First-principles data

We ran DFT (r2SCAN) on the C interstitial (C<sub>i</sub>) in m-zirconium oxide (net spin 1 μB at charge +3 and 0 μB at charge +2, in a metastable form at charge +3) (remark: one charge is never the lowest (negative U); such energies were too low in their lab check) and found that its vertical emission energy if radiative (electron capture at charge +3) is 2.36 eV.